LaSnS (P4/nmm); r2SCAN+rVV10; ħω_p: 5.02 eV; Fermi velocity vF (rms): 7.64 ×10⁵ m/s; ρ0 × λ: 18.3 ×10⁻¹⁶ Ω m²; smallest principal plasma frequency: 1.49 eV; ħω_p (max): 6.06 eV; resistivity × MFP along the best axis: 13.1 ×10⁻¹⁶ Ω m²
Ti6O2N (P-31m); r2SCAN meta-GGA; ħω_p: 2.70 eV; Fermi velocity vF (rms): 2.23 ×10⁵ m/s; ρ0 × λ: 15.9 ×10⁻¹⁶ Ω m²; smallest principal plasma frequency: 2.66 eV; ħω_p (max): 2.78 eV; resistivity × MFP along the best axis: 14.8 ×10⁻¹⁶ Ω m²
hexagonal TaB2; r2SCAN meta-GGA; ħω_p: 9.45 eV; Fermi velocity vF (rms): 9.96 ×10⁵ m/s; ρ0 × λ: 5.75 ×10⁻¹⁶ Ω m²; smallest principal plasma frequency: 9.35 eV; ħω_p (max): 9.64 eV; resistivity × MFP along the best axis: 5.56 ×10⁻¹⁶ Ω m²
Al2 Au2 Ca1 (P4/nmm); r2SCAN meta-GGA; ħω_p: 5.28 eV; Fermi velocity vF (rms): 7.44 ×10⁵ m/s; ρ0 × λ: 13.5 ×10⁻¹⁶ Ω m²; smallest principal plasma frequency: 3.08 eV; ħω_p (max): 6.09 eV; resistivity × MFP along the best axis: 10.2 ×10⁻¹⁶ Ω m²